Simulation summary

formula, space group, system, theory, remark, formation energy [eV per atom]
SrRhO, P42/mmc, -, r²SCAN, -, -1.39
ordered Zr0.5Ti0.5Ge2, Amm2, -, r²SCAN, -, -0.51
B2IrRhSr, P2/c, 2 + 2 superlattice, GGA-PBEsol, -, -0.57
BiRh2S2Sb, P21, 4 + 4 superlattice, MACE-MPA-0 (machine-learned potential), -, -0.49
BiNbTi, P4/nmm, -, rev-vdW-DF2, doubtful: it includes the strain energy of another functional's geometry, -0.02
AlBaHSn, P3m1, -, r²SCAN, -, -0.62
cubic perovskite BaNbO3, Pm-3m, -, r²SCAN, -, -3.17
SrAg2Al, Cmcm, -, mBEEF, doubtful: it includes the strain energy of another functional's geometry, -0.31